Compound  Space group  Case  Functional  Surface energy per unit area [J m-2]
Ba₂AgO₂Br(0001) surface  R-3m, rhombohedral  -  r²SCAN+rVV10  0.6
ScAu₄(110) surface  I4/m, tetragonal  -  r²SCAN  1.3
Y2Ir2Al  Immm  (001) surface  r²SCAN  1.3
HfCu₂Zn(331) surface  Fm-3m, cubic  -  r²SCAN+rVV10  2.2
Heusler Cu₂ZrAl(110) surface  Fm-3m, cubic  -  r²SCAN+rVV10  2.1
Y₂SbTe(110) surface  P4/mmm, tetragonal  -  r²SCAN+rVV10  0.7
BaRhIn2  Cmcm  (010) surface  r²SCAN+rVV10  0.8
Sc3GaO  Pm-3m  (100) surface  r²SCAN+rVV10  1.4